At the r2SCAN+U level, MnPtGeO6 [P-31c] shows a cell volume per atom of 9.7 Å^3/atom.